DFT results

When an O-site vacancy complexed with an O-site vacancy (V_O–V_O) in α-quartz germanium(IV) oxide is calculated with r²SCAN, the (−1/0) acceptor level above the valence band is 4.17 eV.